First-principles data

At the PET-MAD-S 1.6 (machine-learned potential) level, Nb3HfC2N2 [No. 8] shows a Hill shear modulus of 175.2 GPa, a polycrystalline Young's modulus (Hill) of 429.0 GPa, a νH of 0.224, a vL (polycrystal) of 7.226 km s⁻¹, a transverse elastic wave velocity in the polycrystal of 4.309 km s⁻¹ and a θD from the mean sound velocity of 634.7 K.
According to PET-OMat-S (machine-learned potential), Al4AuCuCo4Ir2Mn4 [No. 121] has a Hill shear modulus of 70.72 GPa, a polycrystalline Young's modulus (Hill) of 186.1 GPa, a max. Γ phonon freq. (computed cell) of 338.8 1/cm, an energy of mixing ΔE_mix (reference states: Mn2IrCo2CuAl2 and Mn2IrCo2AuAl2, both in space group P-4m2) of -0.557 meV atom⁻¹, a νH of 0.316 and a vL (polycrystal) of 5.212 km s⁻¹.
According to PET-MAD-S 1.6 (machine-learned potential), In2Mg6N [No. 225] has a Hill shear modulus of 28.91 GPa, a polycrystalline Young's modulus (Hill) of 72.28 GPa, a stiffness matrix element C11 of 77.75 GPa, a stiffness matrix element C12 of 33.44 GPa, a stiffness matrix element C44 of 34.55 GPa and a νH of 0.250.
At the PET-OMat-S (machine-learned potential) level, Mn10B4GaGe [No. 97] shows a Hill shear modulus of 114.2 GPa, a polycrystalline Young's modulus (Hill) of 277.2 GPa, a max. Γ phonon freq. (computed cell) of 579.4 1/cm, an energy of mixing ΔE_mix (reference states: Mn5B2Ga and Mn5B2Ge, both in space group I4/mcm) of -1.039 meV atom⁻¹, a νH of 0.213 and a vL (polycrystal) of 6.528 km s⁻¹.
According to MACE-MPA-0 (machine-learned potential), AgLaCaTe3 [No. 63] has a Hill shear modulus of 14.87 GPa, a polycrystalline Young's modulus (Hill) of 38.62 GPa, a νH of 0.299, a vL (polycrystal) of 2.992 km s⁻¹, a transverse elastic wave velocity in the polycrystal of 1.603 km s⁻¹ and a θD from the mean sound velocity of 167.8 K.
At the SevenNet-l3i5+D3(BJ) (machine-learned potential) level, TiHfSc4O10 [No. 38] shows a Hill shear modulus of 59.01 GPa, a polycrystalline Young's modulus (Hill) of 158.3 GPa, a max. Γ phonon freq. (computed cell) of 741.3 1/cm, an energy of mixing ΔE_mix (reference states: Sc2TiO5 and Sc2HfO5, both in space group Cmcm) of 1.720 meV atom⁻¹, a νH of 0.341 and a vL (polycrystal) of 7.372 km s⁻¹.
At the PET-OMat-S (machine-learned potential) level, Al2CuPSe2 [No. 22] shows a Hill shear modulus of 33.39 GPa, a polycrystalline Young's modulus (Hill) of 86.35 GPa, a νH of 0.293, a vL (polycrystal) of 5.400 km s⁻¹, a transverse elastic wave velocity in the polycrystal of 2.921 km s⁻¹ and a θD from the mean sound velocity of 348.1 K.
At the PET-OMAD-S (machine-learned potential) level, AuAg4MgCa [No. 119] shows a Hill shear modulus of 28.49 GPa, a polycrystalline Young's modulus (Hill) of 76.38 GPa, a stiffness matrix element C11 of 114.5 GPa, a stiffness matrix element C12 of 69.33 GPa, a stiffness matrix element C13 of 50.83 GPa and a stiffness matrix element C33 of 148.2 GPa.
According to MACE-MPA-0 (machine-learned potential), AlRuBa2O6 [No. 225] (remark: not the ground state) has a Hill shear modulus of 76.16 GPa, a polycrystalline Young's modulus (Hill) of 195.0 GPa, a stiffness matrix element C11 of 215.0 GPa, a stiffness matrix element C12 of 114.3 GPa, a stiffness matrix element C44 of 100.5 GPa and a νH of 0.280.
At the MACE-MPA-0 (machine-learned potential) level, Sn6Au3NiPd2 [No. 12] shows a Hill shear modulus of 25.63 GPa, a polycrystalline Young's modulus (Hill) of 69.87 GPa, a νH of 0.363, a vL (polycrystal) of 3.437 km s⁻¹, a transverse elastic wave velocity in the polycrystal of 1.593 km s⁻¹ and a θD from the mean sound velocity of 191.9 K.
At the HSE06 level, Ga2CuPS2 [No. 119] shows a Hill shear modulus of 42.38 GPa, a polycrystalline Young's modulus (Hill) of 108.3 GPa, a stiffness matrix element C11 of 152.9 GPa, a stiffness matrix element C12 of 33.06 GPa, a stiffness matrix element C13 of 61.54 GPa and a stiffness matrix element C33 of 114.4 GPa.
According to Stillinger-Weber (force field), Hg3ZnS2Se2 [No. 5] has a Hill shear modulus of 23.82 GPa, a polycrystalline Young's modulus (Hill) of 63.62 GPa, a max. Γ phonon freq. (computed cell) of 409.2 1/cm, an energy of mixing ΔE_mix (reference states: Hg2SSe and Zn2SSe, both in space group I-42d) of 7.179 meV atom⁻¹, a νH of 0.335 and a vL (polycrystal) of 3.623 km s⁻¹.
At the PET-MAD-S 1.6 (machine-learned potential) level, HfCu2Rb2Te4 [No. 12] shows a Hill shear modulus of 19.38 GPa, a polycrystalline Young's modulus (Hill) of 48.67 GPa and a νH of 0.256.
According to PET-MAD-S 1.6 (machine-learned potential), ZnCu2SiS3Se [No. 8] has a Hill shear modulus of 32.24 GPa, a polycrystalline Young's modulus (Hill) of 84.92 GPa, a νH of 0.317, a vL (polycrystal) of 5.229 km s⁻¹, a transverse elastic wave velocity in the polycrystal of 2.707 km s⁻¹ and a θD from the mean sound velocity of 340.1 K.
According to PET-OMat-S (machine-learned potential), Pt2LaGe [No. 62] has a Hill shear modulus of 24.76 GPa, a polycrystalline Young's modulus (Hill) of 69.26 GPa, a νH of 0.398, a vL (polycrystal) of 3.452 km s⁻¹, a transverse elastic wave velocity in the polycrystal of 1.418 km s⁻¹ and a θD from the mean sound velocity of 175.2 K.
According to MACE-MPA-0 (machine-learned potential), Ni3Pd3Co [No. 160] has a Hill shear modulus of 72.48 GPa, a polycrystalline Young's modulus (Hill) of 191.7 GPa, a stiffness matrix element C11 of 296.2 GPa, a stiffness matrix element C12 of 134.0 GPa, a stiffness matrix element C13 of 110.0 GPa and a stiffness matrix element C33 of 315.5 GPa.
According to PET-OMAD-S (machine-learned potential), BiCdRbBr5Cl [No. 1] has a Hill shear modulus of 4.30 GPa, a polycrystalline Young's modulus (Hill) of 11.40 GPa, a max. Γ phonon freq. (computed cell) of 206.8 1/cm, an energy of mixing ΔE_mix (reference states: RbCdBiBr6 and RbCdBiCl6, both in space group P312) of -0.633 meV atom⁻¹, a νH of 0.327 and a vL (polycrystal) of 1.989 km s⁻¹.
At the PET-OMat-S (machine-learned potential) level, Mn2FeGeN [I4/mcm] shows a Hill shear modulus of 74.26 GPa, a polycrystalline Young's modulus (Hill) of 182.6 GPa, a stiffness matrix element C11 of 269.3 GPa, a stiffness matrix element C12 of 86.15 GPa, a stiffness matrix element C13 of 52.24 GPa and a stiffness matrix element C33 of 147.5 GPa.
According to PBEsol, Ba2Ge2AsP3 [No. 5] has a Hill shear modulus of 21.76 GPa, a polycrystalline Young's modulus (Hill) of 56.81 GPa, a max. Γ phonon freq. (computed cell) of 369.9 1/cm, an energy of mixing ΔE_mix (reference states: BaGeP2 and BaGeAs2, both in space group I-42d) of 1.936 meV atom⁻¹, a νH of 0.305 and a vL (polycrystal) of 4.059 km s⁻¹.
According to PBEsol, MgSeO4 [No. 82] has a Hill shear modulus of 6.67 GPa, a polycrystalline Young's modulus (Hill) of 16.96 GPa, a stiffness matrix element C11 of 27.05 GPa, a stiffness matrix element C12 of -0.03 GPa and a stiffness matrix element C13 of 10.12 GPa.
According to MEAM (force field), Al4Ni3Ti [No. 139] (remark: doubtful: it relaxed to a cell whose proportions differ from the given one's by over 8%) has a Hill shear modulus of 65.03 GPa, a polycrystalline Young's modulus (Hill) of 170.3 GPa, a stiffness matrix element C11 of 248.4 GPa, a stiffness matrix element C12 of 52.83 GPa, a stiffness matrix element C13 of 136.6 GPa and a stiffness matrix element C33 of 201.4 GPa.
At the MACE-MPA-0 (machine-learned potential) level, Co2Mo [No. 194] shows a Hill shear modulus of 94.86 GPa, a polycrystalline Young's modulus (Hill) of 247.4 GPa, a stiffness matrix element C11 of 338.7 GPa, a stiffness matrix element C12 of 138.9 GPa, a stiffness matrix element C13 of 143.9 GPa and a stiffness matrix element C33 of 366.8 GPa.
At the PET-OMat-S (machine-learned potential) level, Hg4Cd2Mg2Te3Se5 [No. 107] shows a Hill shear modulus of 20.29 GPa, a polycrystalline Young's modulus (Hill) of 53.42 GPa, a max. Γ phonon freq. (computed cell) of 202.7 1/cm, a νH of 0.316, a vL (polycrystal) of 3.173 km s⁻¹ and a transverse elastic wave velocity in the polycrystal of 1.644 km s⁻¹.
According to PBEsol, TlFr4Br5 [No. 79] has a Hill shear modulus of 5.20 GPa, a polycrystalline Young's modulus (Hill) of 13.68 GPa, a stiffness matrix element C11 of 26.91 GPa, a stiffness matrix element C12 of 7.49 GPa and a stiffness matrix element C13 of 4.04 GPa.
According to r2SCAN, PbTl2HgBr4 [No. 12] has a Hill shear modulus of 7.01 GPa, a polycrystalline Young's modulus (Hill) of 18.47 GPa, a νH of 0.317, a vL (polycrystal) of 1.958 km s⁻¹, a transverse elastic wave velocity in the polycrystal of 1.013 km s⁻¹ and a θD from the mean sound velocity of 103.7 K.
According to MACE-MPA-0+D3(BJ) (machine-learned potential), Mo2S2SeTe [No. 8] has a Hill shear modulus of 30.79 GPa, a polycrystalline Young's modulus (Hill) of 77.60 GPa and a νH of 0.260.
According to PBEsol, Cd2BaCs2O4 [No. 12] has a Hill shear modulus of 18.74 GPa, a polycrystalline Young's modulus (Hill) of 49.14 GPa, a νH of 0.311, a vL (polycrystal) of 3.429 km s⁻¹ and a transverse elastic wave velocity in the polycrystal of 1.796 km s⁻¹.
At the MACE-MPA-0 (machine-learned potential) level, Au4W [No. 87] shows a Hill shear modulus of 42.20 GPa, a polycrystalline Young's modulus (Hill) of 117.2 GPa, a stiffness matrix element C11 of 227.7 GPa, a stiffness matrix element C12 of 140.5 GPa, a stiffness matrix element C13 of 158.7 GPa and a stiffness matrix element C33 of 214.4 GPa.
At the SevenNet-l3i5 (machine-learned potential) level, Sr2PdNiAs4 [Amm2] shows a Hill shear modulus of 19.11 GPa, a polycrystalline Young's modulus (Hill) of 52.56 GPa, a νH of 0.376, a vL (polycrystal) of 3.921 km s⁻¹, a transverse elastic wave velocity in the polycrystal of 1.750 km s⁻¹ and a θD from the mean sound velocity of 212.1 K.
According to MACE-MPA-0 (machine-learned potential), TiW2Mn [P4/nmm] has a Hill shear modulus of 88.16 GPa, a polycrystalline Young's modulus (Hill) of 236.9 GPa, a stiffness matrix element C11 of 360.6 GPa, a stiffness matrix element C12 of 210.3 GPa, a stiffness matrix element C13 of 174.1 GPa and a stiffness matrix element C33 of 432.2 GPa.
At the MACE-MPA-0 (machine-learned potential) level, Co6Ta2B [No. 225] shows a Hill shear modulus of 116.7 GPa, a polycrystalline Young's modulus (Hill) of 301.8 GPa, a stiffness matrix element C11 of 383.3 GPa, a stiffness matrix element C12 of 172.6 GPa, a stiffness matrix element C44 of 125.0 GPa and a νH of 0.293.
At the MACE-MPA-0 (machine-learned potential) level, In4Se3S2 [No. 12] shows a Hill shear modulus of 19.29 GPa, a polycrystalline Young's modulus (Hill) of 49.55 GPa and a νH of 0.284.